Tl2MnSnTe4 (I-42m); r2SCAN meta-GGA; incompressibility: 23 GPa
FePtNi3 (Cmcm); PET-OMat-S (machine-learned potential); incompressibility: 184 GPa
InScCl<sub>6</sub> (C2, No. 5); r2SCAN+D3(BJ); incompressibility: 16 GPa
W<sub>2</sub>MnPd<sub>9</sub> (P4/mmm, No. 123); PET-OMat-S (machine-learned potential); incompressibility: 184 GPa
Na<sub>3</sub>BrI<sub>2</sub> (Imm2, No. 44); PET-OMat-S (machine-learned potential); incompressibility: 12 GPa
Ca<sub>3</sub>Ag<sub>2</sub>Sn (P4/mmm, No. 123), on the lattice of Ca3Ag2Ga; DFT (PBEsol); incompressibility: 53 GPa
ZrNb<sub>2</sub>Mn (P4/mmm, No. 123); SevenNet-l3i5 (machine-learned potential); incompressibility: 139 GPa
Bi<sub>6</sub>TeO<sub>12</sub> (R-3, No. 148); SevenNet-l3i5 (machine-learned potential); incompressibility: 84 GPa
Cu<sub>3</sub>VSSe<sub>3</sub> (R3m, No. 160); HSE06 hybrid DFT; incompressibility: 35 GPa
La<sub>2</sub>SnN<sub>2</sub>Se<sub>2</sub> (I4/mmm, No. 139); PET-OMat-S+D3(BJ) (machine-learned potential); incompressibility: 94 GPa
CuTiN<sub>2</sub> (Pnma, No. 62); PET-OMat-S (machine-learned potential); incompressibility: 160 GPa
La<sub>2</sub>CoAuC (P4/mmm, No. 123); HSE06 hybrid DFT; incompressibility: 101 GPa
skippenite (Bi<sub>2</sub>Se<sub>2</sub>Te) (R-3m, No. 166); rVV10; incompressibility: 38 GPa
ordered InP<sub>0.5</sub>As<sub>0.5</sub> (R-3m, No. 166); GFN1-xTB (tight binding); incompressibility: 50 GPa
Co2GaGe (Fm-3m); BEEF-vdW; incompressibility: 159 GPa
Zr<sub>2</sub>GaB (R-3m, No. 166); HSE06 hybrid DFT; incompressibility: 109 GPa